Calculated properties

Task: estimate the r2SCAN result for the (01-12) facet of Chevrel-phase Mo3Se4 (top layer Se, then Se and Mo).
Answer: surface energy 0.42 J/m2

Q: What does r2SCAN on a learned potential's paths give for As interstitial migration in tetragonal NbAs [I4_1md, no. 109] (path: the easiest that leads in all three directions)?
A: The migration barrier in all three directions is 0.59 eV.

Task: estimate the r2SCAN result for tetragonal Sr4Hf3O10 [I4/mmm, no. 139].
Answer: nearest neighbours (Hf–O) 2.06 Å and nearest neighbours (Sr–O) 2.40 Å

Q: What does r2SCAN give for the (10-1) surface of La2ScAlS6 [P21/c] (ending in S over S and S, from the bulk band edges)?
A: The ionization potential is 5.94 eV.

Q: What does r2SCAN+rVV10 with HSE06 band edges give for O incorporated on the As sublattice (O_As) in tetragonal MgBeSn2As4 [I-4, no. 82] (at the allowed chemical potentials that minimize its formation energy)?
A: The formation energy with Fermi level at valence band top (charge +1) is 2.93 eV, the formation energy with Fermi level at valence band top (charge 0) is 3.14 eV and the formation energy with Fermi level at valence band top (charge -1) is 3.60 eV.

Q: What does r2SCAN+rVV10 with HSE06 band edges give for a native Se interstitial (Se_i) in orthorhombic BaGa2Se4 [Cccm, no. 66] (at the allowed chemical potentials that minimize its formation energy)?
A: The formation energy with Fermi level at valence band top (charge +2) is -0.97 eV, the formation energy with Fermi level at valence band top (charge +1) is 0.33 eV, the formation energy with Fermi level at valence band top (charge 0) is 0.85 eV, the formation energy with Fermi level at valence band top (charge -1) is 3.33 eV and the formation energy with Fermi level at valence band top (charge -2) is 6.30 eV.

Task: estimate the HSE06 result for O incorporated on the N sublattice (O_N) in monoclinic LiN3 [C2/m, no. 12] (4i position, fractional coordinates 0.38, 0, 0.26).
Answer: transition level above valence band (+1/0) 1.90 eV, transition level below conduction band (+1/0) 3.12 eV, transition level above valence band (0/-1) 2.32 eV, transition level below conduction band (0/-1) 2.70 eV, transition level above valence band (-1/-2) 4.69 eV and transition level below conduction band (-1/-2) 0.33 eV

Task: estimate the r2SCAN+rVV10 with HSE06 band edges result for Li on Zn's site in AgZnInSe3 [Cm] (in the growth that favours it most) (remark: further charges may be stable).
Answer: formation energy with Fermi level at valence band top (charge -1) 0.67 eV

Q: What does HSE06 give for Si vacancy in Cu2BeSiS4 [I-42m] (remark: further charges may be stable)?
A: The transition level above valence band (0/-1) is 0.72 eV, the transition level below conduction band (0/-1) is 1.99 eV, the transition level above valence band (-1/-2) is 1.17 eV, the transition level below conduction band (-1/-2) is 1.54 eV, the transition level above valence band (-2/-3) is 1.60 eV and the transition level below conduction band (-2/-3) is 1.11 eV.

Task: estimate the r2SCAN result for a neutral Al monovacancy (V_Al) in monoclinic Co2Al9 [P2_1/c, no. 14] (Wyckoff position 2a at (0, 0, 0), Al-rich limit).
Answer: formation energy 1.39 eV

Task: estimate the r2SCAN result for the (0001) facet of hexagonal Ca5Ni15B4 [P6_3/mmc, no. 194] (top layer Ca, then 3 Ni, 2 B, Ca, 3 Ni, CaNi2, 3 Ni, Ca, 2 B, 3 Ni, Ca, Ni, Ca, 3 Ni and 2 B).
Answer: work function 1.81 eV

Task: estimate the RPA+ on r2SCAN's orbitals result for O migration by the interstitial mechanism in SiGe (ordered zinc-blende, charge 0) (remark: The final single points moved r2SCAN's barrier by -0.16 eV, so it depends on the k-points, or on which electronic state a run finds; r2SCAN's own value at that k-point differs by 0.38 eV from that with the cell's usual sampling, so the defect's levels disperse or its state differs).
Answer: migration barrier (in all three dimensions) 2.23 eV

Q: What does r2SCAN give for the (100) facet of monoclinic Gd2SiO5 [P2_1/c, no. 14] (top layer O, then Gd, O and SiO, from the bulk band edges)?
A: The electron affinity is 1.33 eV.

Task: estimate the r2SCAN result for the (101) facet of monoclinic Mg4ZnO5 [C2/m, no. 12] (top layer Mg4ZnO5, then Mg4ZnO5).
Answer: filled surface states above valence top 0.13 eV, empty surface states below conduction bottom 0.69 eV and tensile surface stress averaged over directions 3.7 N/m

Q: What does r2SCAN give for trigonal Sr3MgTa2O9 [P-3m1, no. 164]?
A: The volume is 12.8 Å³/atom.

Task: estimate the r2SCAN result for the (110) facet of tetragonal Li2EuGeS4 [I-42m, no. 121] (top layer half a plane of Li, then S).
Answer: surface energy 0.58 J/m2

Q: What does r2SCAN with HSE06 band edges give for N vacancy in InAl3N4 [Cm] (site 2a at 0.42 0 0.73) (remark: further charges may be stable)?
A: The transition level above valence band (+2/+1) is 0.13 eV, the transition level below conduction band (+2/+1) is 3.37 eV, the transition level above valence band (+1/0) is 3.46 eV and the transition level below conduction band (+1/0) is 0.04 eV.

Q: What does r2SCAN with HSE06 band edges give for Y incorporated on the Ce sublattice (Y_Ce) in fluorite CeO2 (remark: further charges may be stable)?
A: The unpaired electrons (charge +2) is 1, the unpaired electrons (charge +1) is 0.00 and the unpaired electrons (charge -1) is 0.00.

Task: estimate the r2SCAN result for the (100) facet of orthorhombic La2InSi2 [Pbam, no. 55] (top layer half a plane of La, then Si).
Answer: tensile surface stress averaged over directions 0.3 N/m

Q: What does HSE06 give for a Hf–Zr defect pair (Hf_Al–Zr_Al) in alpha-Al2O3?
A: The net spin moment (charge +2) is 0 μB, the net spin moment (charge +1) is 1 μB, the net spin moment (charge 0) is 0 μB, the net spin moment (charge -1) is 1 μB and the net spin moment (charge -2) is 0 μB.

Q: What does r2SCAN+rVV10 with HSE06 band edges give for a Te-on-Zn antisite defect (Te_Zn) in defect chalcopyrite ZnGa2Te4 (at the allowed chemical potentials that minimize its formation energy)?
A: The formation energy with Fermi level in mid gap is 1.50 eV.

Task: estimate the r2SCAN result for the (10-10) facet of apatite-type Ba5V3O12F (top layer Ba, then O, from the bulk band edges).
Answer: electron affinity 1.61 eV

Q: What does r2SCAN+rVV10 give for the (010) surface of Sr5CaSe6 [C2/m] (ending in Sr2Se2 over SrCaSe2, from the bulk band edges)?
A: The electron affinity is 2.14 eV.

Task: estimate the r2SCAN result for the (0001) surface of ZrNb3Sn2C2 [P3m1] (ending in Sn over Nb, C, Nb, Sn and Nb and, on the other side, ending in Zr over C).
Answer: mean surface energy 1.80 J/m² and mean tensile surface stress averaged over directions 2.5 N/m